Simulation summary

Formula; Symmetry; Method; Result
SeS; P212121; r2SCAN+rVV10; "m_e*[100] 0.49 m0; electron effective mass along c 2.1 m0; electron effective mass m_e* along the b direction 2.1 m0"
CuYCaTe2S; Cmcm, #63; r2SCAN meta-GGA; "m_e*[100] 0.33 m0; electron effective mass m_e* along the b direction 0.68 m0; electron effective mass along c 0.85 m0"
Sm3Ba3NaSi6O20; Ama2, #40; r2SCAN meta-GGA; "electron effective mass m_e* along the b direction 0.51 m0; electron effective mass along c 0.51 m0; m_e*[100] 0.53 m0"
Al2Ag2GeO6; C2/m, #12; r2SCAN meta-GGA; "electron effective mass perpendicular to the ab plane 0.34 m0; m_e*[100] 0.76 m0; electron effective mass m_e* along the b direction 0.77 m0"
Na3BO3; P21/c, #14; r2SCAN meta-GGA; "electron effective mass m_e* along the b direction 0.50 m0; electron effective mass along a direction 25° from [101] 0.51 m0; electron effective mass along a direction 8° from [10−1] 0.55 m0"
cesium molybdenum selenide (Cs3MoSe3); C2/m, #12; r2SCAN+rVV10; "m_e* at 9° from the ab-plane normal 1.5 m0; electron effective mass m_e* along the b direction 2.8 m0; electron effective mass m_e* at 9° from a 3.4 m0"
NpSe2BrCl; P-1, #2; r2SCAN+rVV10; "electron effective mass along a direction 11° from [01−1] 5.5 m0; electron effective mass along a direction 9° from [1−1−1] 8.3 m0; electron effective mass m_e* at 7° from a 24 m0"
RbH2PO4·H2O; P21/c, #14; r2SCAN meta-GGA; "electron effective mass along a direction 2° from [10−1] 0.50 m0; electron mass transverse to that direction 0.52 m0"
iron cordierite Al4Fe2Si5O18; -; r2SCAN+U; "m_e*[100] 16 m0; electron effective mass along c 19 m0; electron effective mass m_e* along the b direction 42 m0"
KRbSiOSeS; P-1, #2; r2SCAN+rVV10; "electron effective mass at 23° from the normal to the ac plane 0.29 m0; electron effective mass along a direction 11° from [10−1] 0.46 m0; electron effective mass along a direction 11° from [111] 0.48 m0"
BaSeS3; Pnma, #62; r2SCAN+rVV10; "electron effective mass m_e* along the b direction 0.42 m0; m_e*[100] 0.99 m0; electron effective mass along c 1.2 m0"
C10H10F2S2; P-1; r2SCAN+rVV10; "electron effective mass m_e* at 19° from a 3.1 m0; electron effective mass at 19° from the normal to the ac plane 6.1 m0; m_e* at 4° from the ab-plane normal 20 m0"
gallium sulfide (GaS); R3m, #160; r2SCAN+rVV10; "in-plane electron effective mass m*_ab 0.43 m0; electron effective mass along c 0.60 m0"
SmAsTe; Pnma, #62; r2SCAN+rVV10; "electron effective mass m_e* along the b direction 0.19 m0; electron effective mass along c 0.20 m0; m_e*[100] 0.21 m0"
potassium yttrium actinium oxide (K4YAc3O8); R-3m, #166; r2SCAN meta-GGA; "in-plane electron effective mass m*_ab 0.43 m0; electron effective mass along c 0.48 m0"
scandium neptunium oxide (ScNpO3); Pnma, #62; r2SCAN meta-GGA; "electron effective mass m_e* along the b direction 4.9 m0; m_e*[100] 5.4 m0; electron effective mass along c 9.3 m0"
ordered SnSe0.5S1.5; Pmn21, #31; r2SCAN+rVV10; "m_e*[100] 0.35 m0; electron effective mass m_e* along the b direction 0.37 m0; electron effective mass along c 0.60 m0"
SrGeF; R-3m; r2SCAN meta-GGA; "in-plane electron effective mass m*_ab 0.073 m0; electron effective mass along c 0.72 m0"
bismuth hafnium sulfide (Bi2HfS5); Cmcm, #63; r2SCAN+rVV10; "m_e*[100] 0.37 m0; electron effective mass m_e* along the b direction 0.93 m0; electron effective mass along c 4.0 m0"
C10H16N6O6; P21/c, #14; r2SCAN+rVV10; "electron effective mass along a direction 11° from [101] 12 m0; electron effective mass along a direction 8° from [10−1] 15 m0; electron effective mass m_e* along the b direction 18 m0"
KPb2InBr6; R3; r2SCAN+rVV10; "in-plane electron effective mass m*_ab 0.89 m0; electron effective mass along c 1.4 m0"
cesium gallium fluoride (Cs3Ga2F9); P63/mmc, #194; r2SCAN meta-GGA; "in-plane electron effective mass m*_ab 0.56 m0; electron effective mass along c 0.50 m0"
Ca2O5S; C2/m, #12; r2SCAN meta-GGA; "electron effective mass m_e* along the b direction 0.59 m0; CB effective mass m_e* at 2° from the a* direction 0.69 m0; electron effective mass at 2° from the c axis 0.82 m0"
yttrium bismuth vanadium oxide (YBiV2O8); I-4m2, #119; r2SCAN meta-GGA; "in-plane electron effective mass m*_ab 1.9 m0; electron effective mass along c 1.4 m0"
lithium barium chromium nitride (Li3BaCrN3); R-3, #148; r2SCAN meta-GGA; "in-plane electron effective mass m*_ab 4.2 m0; electron effective mass along c 5.7 m0"
Cs3HS2O8; C2/m; r2SCAN meta-GGA; "electron effective mass along a direction 17° from [10−1] 0.43 m0; electron mass transverse to that direction 0.52 m0"
C6H8O3; P21/c; r2SCAN+rVV10; "electron effective mass m_e* along the b direction 2.0 m0; electron effective mass at 5° from the c axis 7.3 m0"
C16H20S2; C2221, #20; r2SCAN+rVV10; "electron effective mass m_e* along the b direction 1.9 m0; m_e*[100] 4.4 m0; electron effective mass along c 9.0 m0"
RbNa2SbS4; I-42m; r2SCAN+rVV10; "in-plane electron effective mass m*_ab 1.2 m0; electron effective mass along c 0.91 m0"
strontium tin sulfide (SrSn2S3); P21/c, #14; r2SCAN+rVV10; "effective mass of electrons normal to the (100) plane 0.16 m0; electron effective mass m_e* along the b direction 0.80 m0; electron effective mass along c 1.3 m0"
thallium strontium tin oxide (Tl2SrSnO6); R3, #146; r2SCAN meta-GGA; "in-plane electron effective mass m*_ab 0.24 m0; electron effective mass along c 0.25 m0"
C8H14Br2N2O2; P21/c, #14; r2SCAN+rVV10; "m_e*[100] 1.6 m0; electron effective mass m_e* along the b direction 5.0 m0; electron effective mass perpendicular to the ab plane 26 m0"